Relaxed structures from a DFT study of interstitial Mo in Ge4Se3S (P-1)

They can include metastable forms and reference structures, such as a clean host or a free molecule. Learned potentials proposed many of the starting structures, and made any amorphous part.

A periodic cell (Ge32MoS8Se24, charge -2), relaxed in r2SCAN+rVV10 with forces of up to 0.13 eV/Å left:
65
Lattice="-11.7588 0.0165 -0.0215 3.5389 -2.9523 -10.8487 -3.7098 -11.5476 0.0072" pbc="T T T"
Ge -11.764 -13.45 -9.524
Ge -5.847 -13.318 -9.518
Ge -9.403 -10.615 -9.473
Ge -6.967 -7.675 -9.511
Ge -1.118 -7.569 -9.45
Ge -4.456 -4.745 -9.357
Ge -3.498 -10.365 -9.338
Se -9.522 -8.07 -9.276
Ge 1.337 -4.879 -9.304
Se -8.341 -13.72 -9.24
Se -0.177 -10.938 -9.191
Se -6.02 -10.799 -9.168
Se -3.625 -7.822 -9.23
Se -7.005 -5.112 -9.234
Se -2.46 -13.928 -9.078
Se -1.146 -5.099 -8.858
S -8.973 -10.913 -7.083
S -3.169 -10.359 -6.953
Se -0.494 -8.067 -7.007
Se -6.854 -7.917 -6.993
S -9.746 -5.283 -6.981
S -4.135 -5.022 -6.993
Se -7.582 -2.252 -7.039
Se -1.702 -2.088 -6.99
Ge -8.794 -13.326 -6.73
Ge -0.777 -10.56 -6.675
Ge -6.63 -10.429 -6.668
Ge -9.558 -7.756 -6.704
Ge -7.346 -4.774 -6.708
Ge -2.88 -13.322 -6.572
Ge -4.017 -8.014 -6.638
Ge -1.956 -4.527 -6.399
Ge 0.726 -3.959 -5.197
Ge -2.072 -7.178 -5.144
Ge -8.949 -1.165 -4.166
Ge -4.322 -9.728 -4.083
Ge -10.352 -9.578 -4.108
Ge -7.979 -6.805 -4.05
Mo -1.206 -5.089 -4.112
Ge -5.402 -3.962 -4.148
Ge -3.109 -1.137 -4.13
Se -4.294 -12.29 -3.855
Se -10.175 -12.246 -3.861
Se -5.324 -6.475 -3.865
S -8.953 -3.58 -3.926
S -1.983 -9.309 -3.796
S -7.929 -9.243 -3.786
Se -10.972 -6.757 -3.788
S -3.06 -3.52 -3.547
Se -11.946 -3.683 -1.875
Se -2.335 -6.299 -1.846
Se -6.021 -3.566 -1.666
Se -9.446 -0.716 -1.661
Se -10.729 -9.455 -1.559
Se -4.87 -9.321 -1.623
Se -3.594 -0.607 -1.646
Se -8.234 -6.464 -1.535
Ge -8.56 -3.935 -1.504
Ge -13.261 -9.7 -1.431
Ge -7.419 -9.605 -1.445
Ge -4.837 -6.739 -1.425
Ge -0.182 -1.204 -1.401
Ge -6.111 -1.025 -1.398
Ge -10.81 -6.878 -1.343
Ge -2.534 -3.961 -1.009

A periodic cell (Ge32MoS8Se24, charge -2, atomic moments summing to 1.5 μB), relaxed in r2SCAN+rVV10 with forces of up to 0.11 eV/Å left:
65
Lattice="-11.7588 0.0165 -0.0215 3.5389 -2.9523 -10.8487 -3.7098 -11.5476 0.0072" pbc="T T T"
Ge -1.106 -7.555 -9.551
Ge -11.748 -13.45 -9.522
Ge -5.823 -13.334 -9.475
Ge -9.409 -10.594 -9.46
Ge -6.969 -7.676 -9.507
Ge -3.501 -10.362 -9.353
Ge 1.343 -4.882 -9.403
Se -3.62 -7.81 -9.272
Ge -4.43 -4.746 -9.287
Se -8.318 -13.716 -9.23
Se -0.185 -10.94 -9.185
Se -6.017 -10.806 -9.172
Se -9.514 -8.052 -9.244
Se -6.983 -5.118 -9.223
Se -2.438 -13.925 -9.091
Se -1.122 -5.106 -9.105
S -8.966 -10.907 -7.074
S -3.201 -10.328 -6.96
Se -0.503 -8.023 -7.028
Se -6.833 -7.936 -6.983
S -9.767 -5.264 -7.008
Se -7.564 -2.252 -7.032
S -4.18 -4.983 -6.927
Se -1.683 -2.106 -6.945
Ge -8.78 -13.318 -6.733
Ge -0.808 -10.536 -6.685
Ge -6.618 -10.448 -6.673
Ge -4.012 -7.974 -6.698
Ge -9.582 -7.704 -6.664
Ge -7.334 -4.775 -6.71
Ge -2.852 -13.309 -6.606
Ge -1.901 -4.598 -6.461
Ge -2.045 -7.227 -5.161
Ge 0.773 -3.941 -5.215
Ge -5.429 -3.968 -4.166
Ge -8.953 -1.139 -4.154
Ge -10.311 -9.668 -4.096
Ge -4.343 -9.747 -4.092
Ge -7.938 -6.864 -4.069
Ge -3.103 -1.131 -4.137
Mo -1.198 -5.066 -4.042
Se -5.344 -6.487 -3.852
S -8.947 -3.556 -3.936
Se -10.163 -12.255 -3.83
Se -4.291 -12.3 -3.838
S -7.907 -9.292 -3.762
S -2.002 -9.326 -3.807
Se -11.061 -6.693 -3.782
S -3.097 -3.503 -3.525
Se -2.379 -6.319 -1.812
Se -11.946 -3.673 -1.821
Se -6.045 -3.565 -1.678
Se -10.749 -9.439 -1.568
Se -4.876 -9.325 -1.619
Se -8.282 -6.458 -1.562
Se -9.449 -0.705 -1.643
Se -3.57 -0.625 -1.633
Ge -8.591 -3.931 -1.508
Ge -13.28 -9.684 -1.435
Ge -7.407 -9.642 -1.402
Ge -4.863 -6.75 -1.39
Ge -0.187 -1.188 -1.366
Ge -10.838 -6.881 -1.32
Ge -6.074 -1.046 -1.329
Ge -2.55 -3.967 -0.99

A periodic cell (Ge32MoS8Se24), relaxed in r2SCAN+rVV10 with forces of up to 0.13 eV/Å left:
65
Lattice="-11.7588 0.0165 -0.0215 3.5389 -2.9523 -10.8487 -3.7098 -11.5476 0.0072" pbc="T T T"
Ge -7.045 -7.566 -9.581
Ge -11.685 -13.512 -9.525
Ge -5.829 -13.483 -9.525
Ge -1.092 -7.735 -9.548
Ge -3.376 -10.695 -9.383
Ge -9.252 -10.464 -9.372
Ge 1.18 -4.838 -9.368
Ge -4.714 -4.653 -9.422
Se -8.372 -13.643 -9.319
Se -1.377 -5.196 -9.33
Se -7.257 -5.058 -9.253
Se -2.458 -13.826 -9.24
Se -5.886 -10.976 -9.189
Se -0.005 -10.987 -9.227
Se -3.575 -8.129 -9.206
Se -9.503 -7.889 -9.177
S -2.909 -10.974 -7.04
S -8.859 -10.767 -7.048
Se -0.649 -8.185 -7.046
Se -6.454 -8.004 -7.04
S -4.776 -4.488 -6.984
Se -1.62 -2.374 -7.008
Se -7.537 -2.213 -7.007
Ge -4.001 -7.484 -6.884
S 1.025 -5.099 -6.941
Ge -8.717 -13.374 -6.769
Ge -12.254 -10.646 -6.766
Ge -1.462 -4.973 -6.849
Ge -6.508 -10.536 -6.712
Ge -10.044 -7.437 -6.672
Ge -7.148 -4.717 -6.684
Ge 0.859 -1.842 -6.742
Mo -3.308 -5.745 -5.419
Ge -3.025 -1.255 -4.355
Ge -7.816 -6.992 -4.266
Ge -10.17 -9.763 -4.17
Ge -4.248 -9.714 -4.164
Ge -8.987 -1.189 -4.174
Ge -11.34 -3.98 -4.1
Ge -5.524 -4.006 -4.098
Se -10.174 -12.305 -3.865
Se -4.236 -12.28 -3.881
S -7.77 -9.412 -3.858
Ge -1.835 -7.015 -3.931
S -3.158 -3.728 -3.864
Se -11.157 -6.538 -3.761
Se -5.283 -6.49 -3.792
S -8.979 -3.6 -3.81
S -1.842 -9.368 -3.747
Se -3.536 -0.771 -1.77
Se -4.802 -9.417 -1.669
Se -8.214 -6.5 -1.697
Se -10.645 -9.417 -1.646
Se -11.889 -3.578 -1.618
Se -6.035 -3.574 -1.579
Se -9.428 -0.702 -1.649
Ge -7.34 -9.792 -1.489
Se -2.368 -6.519 -1.489
Ge -13.177 -9.728 -1.373
Ge -8.52 -3.965 -1.436
Ge -2.612 -4.004 -1.4
Ge -6.044 -1.04 -1.368
Ge -0.202 -1.036 -1.362
Ge -10.665 -6.913 -1.252
Ge -4.852 -6.916 -1.236

A periodic cell (Ge32MoS8Se24), relaxed in r2SCAN+rVV10 with forces of up to 0.11 eV/Å left:
65
Lattice="-11.7588 0.0165 -0.0215 3.5389 -2.9523 -10.8487 -3.7098 -11.5476 0.0072" pbc="T T T"
Ge -1.126 -7.695 -9.576
Ge -5.982 -13.464 -9.503
Ge -11.743 -13.434 -9.525
Ge -6.998 -7.624 -9.452
Ge -3.467 -10.594 -9.443
Ge -9.352 -10.479 -9.423
Ge 1.288 -4.832 -9.421
Se -2.496 -13.796 -9.261
Se -1.278 -5.154 -9.294
Se -6.001 -10.954 -9.161
Se -0.092 -10.91 -9.173
Se -3.628 -8.054 -9.224
Ge -4.566 -4.816 -9.246
Se -9.491 -7.963 -9.134
Se -7.058 -5.127 -8.977
Se -8.388 -13.82 -8.842
S -2.993 -10.927 -7.074
S -8.937 -10.832 -6.979
Se -0.759 -8.004 -7.041
S -3.983 -5.3 -6.95
S 1.29 -5.038 -7.03
Se -1.476 -2.362 -7.027
Se -7.646 -2.185 -6.963
Se -6.559 -8.079 -6.93
Ge -2.7 -13.33 -6.748
Ge -6.577 -10.566 -6.727
Ge -0.641 -10.518 -6.672
Ge -4.004 -7.725 -6.679
Ge -1.28 -4.985 -6.71
Ge -10.065 -7.358 -6.628
Ge -7.646 -4.707 -6.453
Ge -8.978 -13.153 -6.419
Ge -5.406 -4.308 -5.222
Ge -6.25 -12.825 -5.029
Ge -8.961 -1.157 -4.2
Ge -10.251 -9.657 -4.093
Ge -4.352 -9.629 -4.115
Ge -7.911 -6.945 -4.102
Mo -4.577 -2.215 -4.121
Ge -2.16 -6.741 -4.008
Ge 0.332 -3.848 -4.014
Se -4.168 -12.212 -3.926
Se -5.401 -6.507 -3.861
S -8.895 -3.547 -3.869
S -7.871 -9.36 -3.786
S -2.012 -9.264 -3.78
Se -11.364 -6.381 -3.814
S -2.625 -3.823 -3.743
Se -10.236 -12.16 -3.582
Se -5.771 -3.45 -1.967
Se -3.641 -0.801 -1.857
Se -9.492 -0.613 -1.676
Se -4.934 -9.364 -1.631
Se -10.829 -9.263 -1.609
Se -8.34 -6.394 -1.636
Ge -8.313 -3.815 -1.573
Ge -7.446 -9.838 -1.465
Ge -13.369 -9.611 -1.464
Se -2.447 -6.509 -1.485
Se -11.673 -3.556 -1.52
Ge -2.515 -3.902 -1.42
Ge -4.963 -6.796 -1.311
Ge -10.856 -6.719 -1.334
Ge -0.198 -1.058 -1.32
Ge -5.982 -1.132 -1.007

A periodic cell (Ge32MoS8Se24, atomic moments summing to 1.6 μB), relaxed in r2SCAN+rVV10 with forces of up to 0.14 eV/Å left:
65
Lattice="-11.7588 0.0165 -0.0215 3.5389 -2.9523 -10.8487 -3.7098 -11.5476 0.0072" pbc="T T T"
Ge -11.691 -13.52 -9.55
Ge -1.135 -7.73 -9.562
Ge -5.819 -13.46 -9.529
Ge -7.008 -7.64 -9.457
Ge -4.698 -4.696 -9.476
Ge -3.385 -10.627 -9.423
Ge -9.253 -10.511 -9.371
Se -1.392 -5.181 -9.35
Ge 1.174 -4.859 -9.408
Se -2.454 -13.864 -9.27
Se -8.361 -13.683 -9.324
Se -7.252 -5.108 -9.287
Se -5.892 -10.951 -9.179
Se -0.01 -10.996 -9.223
Se -3.579 -8.092 -9.125
Se -9.483 -7.959 -9.115
S -2.908 -11.017 -7.074
S -8.849 -10.868 -7.035
Se -0.686 -8.189 -7.047
Se -6.419 -8.001 -6.957
S 1.014 -5.102 -6.961
S -4.807 -4.701 -7.046
Se -1.61 -2.366 -7.029
Se -7.535 -2.267 -7.036
Ge -1.459 -4.939 -6.888
Ge -8.74 -13.365 -6.794
Ge -12.283 -10.667 -6.767
Ge 0.877 -1.865 -6.779
Ge -6.487 -10.516 -6.687
Ge -7.183 -4.784 -6.74
Ge -3.766 -7.868 -6.602
Ge -10.076 -7.431 -6.642
Mo -3.333 -5.633 -5.417
Ge -7.801 -7.003 -4.367
Ge -3.028 -1.175 -4.286
Ge -10.164 -9.753 -4.182
Ge -4.273 -9.678 -4.198
Ge -8.98 -1.197 -4.196
Ge 0.41 -3.962 -4.083
Ge -5.527 -3.933 -4.111
Se -10.168 -12.293 -3.879
Se -4.239 -12.257 -3.901
S -7.77 -9.417 -3.868
Ge -1.837 -6.961 -3.902
S -1.882 -9.31 -3.77
Se -5.286 -6.461 -3.806
S -3.126 -3.65 -3.824
S -8.98 -3.594 -3.799
Se -11.181 -6.507 -3.745
Se -10.66 -9.408 -1.66
Se -8.219 -6.494 -1.726
Se -9.435 -0.675 -1.679
Se -3.534 -0.729 -1.734
Se -4.822 -9.364 -1.647
Se -6.015 -3.573 -1.601
Se -11.882 -3.542 -1.622
Ge -7.347 -9.73 -1.479
Se -2.388 -6.473 -1.488
Ge -13.189 -9.707 -1.391
Ge -8.507 -3.98 -1.421
Ge -2.607 -3.937 -1.384
Ge -6.052 -1.026 -1.381
Ge -0.201 -1.007 -1.382
Ge -10.656 -6.906 -1.231
Ge -4.883 -6.874 -1.23

A periodic cell (Ge32MoS8Se24, charge -2), relaxed in r2SCAN+rVV10 with forces of up to 0.13 eV/Å left:
65
Lattice="-11.7588 0.0165 -0.0215 3.5389 -2.9523 -10.8487 -3.7098 -11.5476 0.0072" pbc="T T T"
Ge -1.128 -7.753 -9.552
Ge -5.906 -13.47 -9.457
Ge -11.678 -13.419 -9.489
Ge -3.458 -10.613 -9.404
Ge -6.987 -7.476 -9.435
Ge 1.31 -4.842 -9.406
Se -2.454 -13.807 -9.259
Ge -9.269 -10.456 -9.345
Se -1.254 -5.215 -9.309
Ge -4.552 -4.725 -9.331
Se -0.027 -10.865 -9.192
Se -3.639 -8.08 -9.205
Se -7.075 -4.934 -9.155
Se -9.482 -7.924 -9.14
Se -5.94 -10.991 -9.046
Se -8.348 -13.769 -8.858
S -2.928 -10.973 -7.052
Se -0.757 -8.042 -7.022
S -3.94 -5.224 -7.031
S -10.465 -5.019 -7.043
Se -1.472 -2.44 -7.036
Se -7.669 -2.169 -6.978
S -8.853 -10.822 -6.931
Se -6.65 -7.546 -6.927
Ge -12.318 -10.562 -6.718
Ge -4.123 -7.599 -6.691
Ge -1.243 -5.012 -6.735
Ge 1.01 -1.835 -6.744
Ge -10.067 -7.367 -6.644
Ge -7.537 -5.029 -6.606
Ge -6.46 -10.461 -6.527
Ge -9.045 -13.167 -6.393
Ge -5.446 -4.323 -5.309
Ge -6.448 -12.666 -5.193
Ge -10.229 -9.714 -4.151
Ge -4.313 -9.693 -4.12
Ge -7.9 -6.961 -4.101
Mo -4.609 -2.315 -4.139
Ge -9.021 -1.164 -4.136
Ge -2.192 -6.68 -4.022
Ge 0.271 -3.821 -3.988
Se -4.272 -12.253 -3.884
S -7.842 -9.391 -3.819
S -1.981 -9.288 -3.785
Se -5.414 -6.511 -3.847
Se -11.392 -6.36 -3.805
S -8.946 -3.54 -3.821
S -2.69 -3.913 -3.714
Se -10.246 -12.216 -3.588
Se -5.815 -3.479 -1.914
Se -3.648 -0.837 -1.875
Se -4.918 -9.383 -1.624
Se -10.801 -9.284 -1.646
Se -8.35 -6.417 -1.634
Se -9.48 -0.631 -1.635
Ge -7.425 -9.872 -1.486
Ge -13.346 -9.619 -1.485
Se -2.457 -6.556 -1.477
Ge -8.347 -3.826 -1.535
Se -11.735 -3.56 -1.501
Ge -2.574 -3.959 -1.408
Ge -10.862 -6.754 -1.337
Ge -4.974 -6.825 -1.304
Ge -0.226 -1.046 -1.336
Ge -5.985 -1.141 -1

A periodic cell (Ge32MoS8Se24, charge -2, atomic moments summing to 1.6 μB), relaxed in r2SCAN+rVV10:
65
Lattice="-11.7588 0.0165 -0.0215 3.5389 -2.9523 -10.8487 -3.7098 -11.5476 0.0072" pbc="T T T"
Ge -5.894 -13.491 -9.585
Ge -1.144 -7.746 -9.554
Ge -11.646 -13.423 -9.427
Ge -3.457 -10.612 -9.399
Ge -6.989 -7.47 -9.426
Ge 1.297 -4.824 -9.401
Ge -4.545 -4.712 -9.399
Ge -9.256 -10.435 -9.292
Se -1.262 -5.214 -9.282
Se -2.428 -13.791 -9.248
Se -0.013 -10.872 -9.171
Se -3.656 -8.07 -9.214
Se -7.065 -4.928 -9.164
Se -8.318 -13.774 -9.127
Se -5.941 -11.015 -9.075
Se -9.487 -7.892 -9.149
S -2.923 -10.974 -7.05
Se -1.487 -2.433 -7.085
Se -0.744 -8.022 -7.023
S -3.956 -5.189 -7.03
S 1.286 -5.034 -7.016
S -8.854 -10.751 -6.903
Se -6.641 -7.536 -6.924
Se -7.653 -2.158 -6.919
Ge -2.697 -13.377 -6.736
Ge -12.315 -10.536 -6.714
Ge -4.116 -7.585 -6.702
Ge -10.052 -7.364 -6.654
Ge -1.241 -4.968 -6.705
Ge -6.435 -10.473 -6.574
Ge -7.534 -5.027 -6.624
Ge -8.941 -13.163 -6.478
Ge -5.43 -4.364 -5.325
Ge -6.436 -12.671 -5.231
Ge -9.022 -1.178 -4.151
Ge -10.24 -9.708 -4.149
Ge -4.333 -9.682 -4.132
Ge -7.928 -6.955 -4.097
Ge -2.15 -6.788 -4.002
Ge 0.294 -3.866 -3.999
Mo -4.565 -2.336 -4.035
Se -4.299 -12.228 -3.912
Se -5.431 -6.507 -3.87
S -7.86 -9.382 -3.802
S -1.981 -9.305 -3.772
Se -11.375 -6.399 -3.786
S -8.961 -3.55 -3.798
S -2.735 -3.863 -3.68
Se -10.257 -12.215 -3.576
Se -5.859 -3.503 -1.861
Se -3.643 -0.828 -1.801
Se -9.521 -0.652 -1.655
Se -4.924 -9.361 -1.628
Se -10.792 -9.299 -1.638
Se -8.353 -6.434 -1.607
Ge -7.43 -9.852 -1.458
Se -2.464 -6.568 -1.472
Ge -8.372 -3.847 -1.492
Se -11.775 -3.553 -1.52
Ge -13.332 -9.654 -1.447
Ge -2.594 -3.987 -1.369
Ge -10.857 -6.778 -1.299
Ge -4.981 -6.802 -1.308
Ge -0.274 -1.047 -1.349
Ge -5.987 -1.151 -0.976

A periodic cell (Ge32MoS8Se24, charge -1, atomic moments summing to 0.7 μB), relaxed in r2SCAN+rVV10:
65
Lattice="-11.7588 0.0165 -0.0215 3.5389 -2.9523 -10.8487 -3.7098 -11.5476 0.0072" pbc="T T T"
Ge -5.858 -13.349 -9.556
Ge -11.763 -13.43 -9.52
Ge -6.891 -7.678 -9.478
Ge -1.069 -7.532 -9.511
Ge -9.381 -10.59 -9.409
Ge -3.51 -10.399 -9.404
Ge -4.476 -4.719 -9.382
Se -3.589 -7.827 -9.34
Ge 1.333 -4.842 -9.319
Se -8.36 -13.707 -9.244
Se -0.177 -10.923 -9.151
Se -6.033 -10.832 -9.22
Se -9.417 -8.042 -9.172
Se -7.006 -5.131 -9.191
Se -2.461 -13.891 -9.079
Se -1.147 -5.093 -8.877
S -8.92 -10.907 -7.048
S -3.263 -10.314 -7.001
Se -0.498 -8.075 -6.985
Se -6.522 -8.017 -6.959
S -9.797 -5.224 -6.968
S -4.143 -5.009 -7.016
Se -7.581 -2.242 -7.031
Se -1.708 -2.099 -7.018
Ge -3.917 -7.898 -6.812
Ge -8.782 -13.333 -6.728
Ge -6.533 -10.554 -6.694
Ge -0.862 -10.592 -6.654
Ge -7.365 -4.749 -6.668
Ge -2.898 -13.281 -6.583
Ge -9.691 -7.655 -6.615
Ge -1.97 -4.52 -6.4
Ge 0.711 -3.905 -5.179
Ge -2.012 -7.211 -5.031
Ge -8.955 -1.172 -4.158
Ge -10.321 -9.665 -4.09
Ge -4.397 -9.721 -4.078
Ge -7.945 -6.857 -4.074
Mo -1.228 -5.054 -4.101
Ge -5.425 -3.972 -4.128
Ge -3.133 -1.131 -4.096
Se -4.315 -12.273 -3.857
Se -11.003 -6.756 -3.86
Se -5.323 -6.489 -3.853
S -8.955 -3.584 -3.932
Se -10.17 -12.278 -3.839
S -7.914 -9.286 -3.768
S -2.023 -9.334 -3.828
S -3.086 -3.512 -3.519
Se -11.954 -3.681 -1.91
Se -2.337 -6.297 -1.827
Se -6.045 -3.578 -1.659
Se -9.462 -0.717 -1.656
Se -10.755 -9.46 -1.575
Se -4.873 -9.329 -1.605
Se -8.27 -6.475 -1.562
Se -3.596 -0.62 -1.612
Ge -8.594 -3.949 -1.516
Ge -13.289 -9.707 -1.433
Ge -7.421 -9.618 -1.415
Ge -10.839 -6.881 -1.402
Ge -4.835 -6.747 -1.409
Ge -0.198 -1.199 -1.412
Ge -6.114 -1.037 -1.365
Ge -2.538 -3.942 -1.032

A periodic cell (Ge32MoS8Se24, charge +1, atomic moments summing to 0.8 μB), relaxed in r2SCAN+rVV10 with forces of up to 0.10 eV/Å left:
65
Lattice="-11.7588 0.0165 -0.0215 3.5389 -2.9523 -10.8487 -3.7098 -11.5476 0.0072" pbc="T T T"
Ge -1.126 -7.672 -9.583
Ge -5.954 -13.477 -9.508
Ge -11.722 -13.421 -9.518
Ge -3.445 -10.581 -9.453
Ge -9.356 -10.479 -9.451
Ge -7.001 -7.644 -9.461
Ge 1.29 -4.829 -9.419
Se -1.277 -5.138 -9.274
Se -2.471 -13.794 -9.247
Se -5.986 -10.962 -9.166
Se -0.086 -10.906 -9.16
Se -3.627 -8.045 -9.228
Ge -4.563 -4.842 -9.234
Se -9.49 -7.972 -9.133
Se -7.055 -5.148 -8.977
Se -8.368 -13.84 -8.862
S -2.994 -10.912 -7.08
S -8.93 -10.857 -6.984
Se -0.761 -7.991 -7.043
S -10.454 -5.028 -7.042
Se -1.467 -2.35 -7.027
Se -6.536 -8.109 -6.925
S -3.979 -5.305 -6.93
Se -7.621 -2.198 -6.934
Ge -6.592 -10.57 -6.78
Ge -2.698 -13.304 -6.747
Ge -0.644 -10.496 -6.661
Ge -3.975 -7.739 -6.682
Ge -1.267 -4.971 -6.682
Ge -10.069 -7.37 -6.628
Ge -8.963 -13.172 -6.47
Ge -7.671 -4.721 -6.474
Ge -5.428 -4.372 -5.23
Ge -6.249 -12.696 -5.107
Ge -8.978 -1.153 -4.196
Ge -10.254 -9.653 -4.09
Ge -4.355 -9.609 -4.113
Ge -7.923 -6.95 -4.104
Mo -4.565 -2.215 -4.102
Ge -2.116 -6.81 -4.011
Ge 0.37 -3.877 -4.032
Se -4.178 -12.183 -3.938
Se -5.414 -6.509 -3.861
S -8.911 -3.551 -3.865
S -7.875 -9.362 -3.782
S -2.001 -9.27 -3.774
Se -11.335 -6.404 -3.805
S -2.712 -3.737 -3.756
Se -10.255 -12.157 -3.559
Se -5.795 -3.448 -1.943
Se -3.652 -0.804 -1.839
Se -9.521 -0.617 -1.676
Se -4.924 -9.354 -1.626
Se -10.81 -9.277 -1.595
Se -8.34 -6.396 -1.634
Ge -8.328 -3.823 -1.557
Ge -7.439 -9.834 -1.461
Se -2.457 -6.484 -1.504
Se -11.727 -3.546 -1.548
Ge -13.346 -9.627 -1.444
Ge -2.549 -3.898 -1.4
Ge -4.967 -6.788 -1.297
Ge -10.85 -6.738 -1.321
Ge -0.241 -1.051 -1.338
Ge -5.989 -1.133 -0.978

A periodic cell (Ge32MoS8Se24, charge +1, atomic moments summing to 0.9 μB), relaxed in r2SCAN+rVV10:
65
Lattice="-11.7588 0.0165 -0.0215 3.5389 -2.9523 -10.8487 -3.7098 -11.5476 0.0072" pbc="T T T"
Ge -4.742 -4.658 -9.686
Ge -7.079 -7.608 -9.59
Ge -11.675 -13.52 -9.528
Ge -5.787 -13.495 -9.521
Ge -1.125 -7.692 -9.53
Ge -3.38 -10.633 -9.396
Ge -9.255 -10.514 -9.376
Ge 1.152 -4.808 -9.382
Se -8.337 -13.698 -9.298
Se -3.623 -8.054 -9.261
Se -1.412 -5.16 -9.292
Se -7.281 -5.092 -9.308
Se -2.447 -13.806 -9.244
Se -5.877 -10.981 -9.207
Se 0.008 -11.006 -9.195
Se -9.517 -7.959 -9.124
S -2.917 -10.932 -7.05
S -4.769 -4.929 -7.15
S -8.791 -10.898 -7.026
Se -0.708 -8.157 -7.026
Se -6.52 -8.041 -7.036
Ge -4.134 -7.368 -6.961
Se -7.501 -2.289 -7.021
Se -1.596 -2.319 -7.004
S 1.04 -5.068 -6.942
Ge -8.724 -13.335 -6.775
Ge -1.426 -4.9 -6.809
Ge -7.186 -4.813 -6.751
Ge -2.835 -13.347 -6.743
Ge -12.281 -10.614 -6.747
Ge -6.413 -10.582 -6.713
Ge -10.095 -7.412 -6.631
Mo -3.253 -5.659 -5.358
Ge -7.804 -7.005 -4.262
Ge -2.995 -1.215 -4.308
Ge -10.15 -9.766 -4.174
Ge -8.966 -1.213 -4.19
Ge -4.265 -9.694 -4.118
Ge -11.349 -3.98 -4.098
Ge -5.561 -3.954 -4.082
Se -10.156 -12.31 -3.884
Se -4.22 -12.246 -3.864
Ge -1.823 -7.028 -3.854
S -7.748 -9.421 -3.849
Se -5.276 -6.441 -3.768
S -3.156 -3.69 -3.836
S -8.976 -3.617 -3.817
S -1.847 -9.36 -3.725
Se -11.162 -6.533 -3.742
Se -3.526 -0.763 -1.758
Se -10.626 -9.427 -1.651
Se -8.204 -6.51 -1.697
Se -4.8 -9.386 -1.64
Se -11.893 -3.56 -1.621
Se -6.032 -3.562 -1.589
Se -9.421 -0.707 -1.644
Ge -7.334 -9.775 -1.474
Se -2.367 -6.507 -1.455
Ge -8.522 -3.977 -1.447
Ge -2.611 -3.977 -1.377
Ge -6.044 -1.026 -1.389
Ge -13.15 -9.734 -1.347
Ge -0.199 -1.023 -1.343
Ge -10.648 -6.928 -1.234
Ge -4.866 -6.883 -1.22

A periodic cell (Ge32MoS8Se24, charge +1, atomic moments summing to 2.4 μB), relaxed in r2SCAN+rVV10 with forces of up to 0.13 eV/Å left:
65
Lattice="-11.7588 0.0165 -0.0215 3.5389 -2.9523 -10.8487 -3.7098 -11.5476 0.0072" pbc="T T T"
Ge -5.819 -13.484 -9.556
Ge -11.678 -13.517 -9.54
Ge -1.154 -7.741 -9.529
Ge -7.038 -7.628 -9.508
Ge -4.692 -4.71 -9.526
Ge -3.394 -10.613 -9.418
Ge -9.265 -10.497 -9.375
Ge 1.176 -4.829 -9.441
Se -2.452 -13.832 -9.28
Se -8.362 -13.704 -9.338
Se -1.401 -5.186 -9.347
Se -7.249 -5.11 -9.273
Se -5.894 -10.98 -9.182
Se -0.012 -10.994 -9.215
Se -3.62 -8.073 -9.126
Se -9.498 -7.946 -9.107
S -2.914 -11.007 -7.069
S -4.75 -4.721 -7.07
S -8.854 -10.878 -7.04
Se -0.713 -8.131 -7.02
Se -6.487 -8.03 -6.967
S 1.065 -5.074 -6.981
Se -7.522 -2.259 -7.023
Se -1.593 -2.346 -7.034
Ge -1.354 -4.835 -6.909
Ge -8.731 -13.373 -6.81
Ge -12.294 -10.628 -6.763
Ge 0.911 -1.86 -6.785
Ge -6.505 -10.561 -6.688
Ge -7.144 -4.772 -6.736
Ge -3.979 -7.894 -6.627
Ge -10.087 -7.42 -6.623
Mo -3.271 -5.645 -5.428
Ge -7.794 -7.003 -4.343
Ge -3.053 -1.163 -4.268
Ge -10.156 -9.769 -4.195
Ge -8.979 -1.201 -4.202
Ge -4.265 -9.684 -4.146
Ge -11.333 -3.961 -4.088
Ge -5.563 -3.904 -4.088
Se -10.166 -12.316 -3.885
Se -4.259 -12.243 -3.891
S -7.76 -9.429 -3.87
S -1.873 -9.326 -3.753
Ge -1.844 -6.981 -3.838
Se -5.26 -6.44 -3.837
S -3.128 -3.674 -3.83
S -8.964 -3.601 -3.807
Se -11.188 -6.519 -3.739
Se -10.639 -9.414 -1.675
Se -4.827 -9.362 -1.651
Se -8.197 -6.514 -1.723
Se -9.42 -0.69 -1.679
Se -3.524 -0.734 -1.727
Se -6.028 -3.577 -1.611
Se -11.897 -3.548 -1.619
Ge -7.355 -9.732 -1.484
Ge -13.166 -9.726 -1.371
Se -2.374 -6.474 -1.447
Ge -8.522 -3.998 -1.431
Ge -2.619 -3.943 -1.368
Ge -6.049 -1.021 -1.393
Ge -0.187 -1.01 -1.38
Ge -10.635 -6.919 -1.223
Ge -4.878 -6.862 -1.247
